{"formula": "Pt6PdCoSi4", "sg": "Pm", "xc": "MS-PBEl", "density of states within about 0.4 eV of the Fermi level [states/eV per atom]": 0.332}
{"formula": "Ta2AsP", "sg": "Imm2", "case": "3/3 superlattice", "xc": "TASK", "density of states within about 0.4 eV of the Fermi level [states/eV per atom]": 0.157}